CFTSe (space group I-42m), 119Sn Mössbauer effect by DFT-r2SCAN => isomer shift against CaSnO3 or SnO2 (Sn) 2.05 mm/s, quadrupole splitting (Sn) -0.09 mm/s, field gradient Vzz (Sn) 1.06 ×10²¹ V/m², field gradient's asymmetry (Sn) 0.16
Cu12Ga3Ge (space group P4/mmm) by DFT-r2SCAN => volume 12.2 Å³ per atom
Cs2TeS (space group Pnma) by r2SCAN+rVV10 => field gradient Vzz (Cs) -6.66 ×10²¹ V/m², field gradient's asymmetry (Cs) 0.90, quadrupole coupling size (Cs) 0.552 MHz, highest NQR line (Cs) 0.108 MHz, field gradient Vzz (Te) 98.8 ×10²¹ V/m², field gradient's asymmetry (Te) 0.00
AmBa2CrO6 (space group Fm-3m) by DFT-HSE06 => sizes of the largest moments within atomic spheres (Am) 3.94 μB, sizes of the largest moments within atomic spheres (Cr) 2.50 μB
Cl9Cr2K3 (space group P63/m) by r2SCAN+U+rVV10 => nearest neighbours (Cr–Cl) 2.28 Å, nearest neighbours (K–Cl) 3.29 Å
FeO12Pu3Rb2 (space group C2/m) by DFT-r2SCAN => mean electron effective mass 6.30 electron masses
FeGa3Ni2 (space group P4/mmm) by DFT-r2SCAN => volume 12.3 Å³ per atom
MgNb4O12V (space group P1) by r2SCAN+U => largest spin moment within a sphere 2.04 μB
BLiO3Zn (space group P-1) by DFT-r2SCAN => electrons per atom (filled shells, Zn 3d) 9.9, band centre from the valence band top (filled shells, Zn 3d) -4.16 eV, electrons per atom (filled shells, B 2p) 1.0, band centre from the valence band top (filled shells, B 2p) -4.53 eV, electrons per atom (filled shells, O 2p) 5.2, band centre from the valence band top (filled shells, O 2p) -2.91 eV
Na2Li2PtO4 (space group C2/m) by DFT-r2SCAN => hole mass (at 23° from [101]) 1.6 m_e, hole mass (along b) 3.1 m_e, hole mass (at 16° from [10−1]) 4.7 m_e
AuNb6Ti (space group Amm2) by DFT-r2SCAN => states at Fermi level with spin-orbit coupling 0.77 per eV per atom
CsErSe2 (space group R-3m) by r2SCAN+rVV10 => electron density of states mass 1.1 m_e, effective density of conduction states at 300 K 3e+19 per cm³, distance to the next conduction band 1.88 eV, hole mass 0.71 m_e, hole density of states mass 1.5 m_e, effective density of valence states at 300 K 4.5e+19 per cm³
Fe15Ni (space group Pm-3m) by r2SCAN + spin-orbit coupling => orbital moments (spins along a, Ni) 0.062 μB
AlCoY (space group Pnma) by DFT-r2SCAN => plasma frequency 1.88 eV, rms Fermi velocity 2.48 ×10⁵ m/s, resistivity times mean free path 37.9 ×10⁻¹⁶ Ω m², lowest plasma frequency 1.37 eV, highest plasma frequency 2.40 eV, resistivity times mean free path along best axis 23.1 ×10⁻¹⁶ Ω m²
Ti5Mn3 (space group P4/mmm) by DFT-r2SCAN => nearest neighbours (Ti–Mn) 2.53 Å
BaFSbSe2 (space group P4/nmm) by r2SCAN + spin-orbit coupling => r2SCAN gap with the coupling 0.07 eV
CrGe3Ni12 (space group P4/mmm) by DFT-r2SCAN => site moments (Cr) 2.27 μB
h-lutetium manganite (space group P63cm) by r2SCAN+U => shear modulus 80.1 GPa, Young's modulus 209 GPa, Poisson ratio 0.30, density 7.72 g/cm³, hydrostatic bulk modulus 172 GPa, universal anisotropy index 0.46
BaCaTe2 (space group R-3m) by r2SCAN+rVV10 => formation energy -2.00 eV per atom
ordered In1.5Ga1.5Sn4 (space group Immm) by DFT-r2SCAN => plasma frequency 5.83 eV, rms Fermi velocity 8.60 ×10⁵ m/s, resistivity times mean free path 13.3 ×10⁻¹⁶ Ω m², lowest plasma frequency 5.71 eV, highest plasma frequency 6.00 eV, resistivity times mean free path along best axis 12.5 ×10⁻¹⁶ Ω m²
CrRb3Sc3Se8 (space group R-3m) by r2SCAN+rVV10 => volume 27.6 Å³ per atom
BiLa3Na4S8 (space group R-3m) by r2SCAN + spin-orbit coupling => valence spin splitting 0.00 meV, valence spin splitting coefficient α 0.00 eV Å, conduction spin splitting 0.00 meV, conduction spin splitting coefficient α 0.00 eV Å
Sr11LaFe6Mo6O36 (space group P1) by r2SCAN+U => net magnetic moment 0.15 μB per atom
BiO9Pu2Rb3 (space group P3m1) by DFT-r2SCAN => electron mass (in the ab plane) 5.6 m_e, electron mass (along c) 6.9 m_e